Sc6P2As3Sb (P-1), Si substituting for As (site 1 of 2), 1 in 9 by SevenNet-0 (machine-learned potential) -> substitution energy 1.73 eV
In6P5As (C2), (100) face, thickness t = 18.8 Å by HISS -> calculated smallest direct gap 1.835 eV
CoCr2Se4 (C2/m), (110) face, thickness t = 10.2 Å by PBEsol+DMFT -> largest lasting moment of a d shell in the paramagnet 3.437 μB, largest instantaneous moment of a d shell 3.665 μB
InAl5As5Sb (Pm), neutral Sb_i, 24-atom supercell, referenced to the pure elements by DFT (PBEsol) -> formation energy 2.97 eV